DFT results

- HfTaAl2 (Cmmm): r²SCAN density of states N(E) averaged over approximately EF ± 0.2 eV 0.498 states/eV per atom, mean Fermi velocity ⟨vF⟩ 5.614 10⁵ m/s, free-carrier plasma energy averaged over all directions 5.662 eV, ρ × λ (directional average) 10.29 10⁻¹⁶ Ω m²